Al substituting for W at the (114)[1-10] symmetric tilt grain boundary in C11b WSi2, substituting for W 2.5 Å from the boundary plane, one solute atom per 0.82 nm²
functional: DFT (r2SCAN)
remark: not checked against measurements
segregation energy relative to a substitutional site in bulk WSi<sub>2</sub> (negative = favorable segregation): -1.08 eV